Computed values

m-zirconium dioxide, Rh_Zr, charge 0, spin 1/2, about C1 symmetry, nucleus: Rh with 6 O at 1.90 to 2.21 Å, part of the defect and with the most spin
functional: HSE06
remark: transition-metal guests' couplings missed their lab check; the orbital term is left out, and may be large
smallest-magnitude principal value of the ¹⁰³Rh hyperfine tensor: 17.2 MHz
intermediate-magnitude principal value of the ¹⁰³Rh hyperfine tensor: 20.4 MHz
largest-magnitude eigenvalue of the ¹⁰³Rh hyperfine tensor A: 90.4 MHz
A_iso core-polarization term for ¹⁰³Rh: 14.5 MHz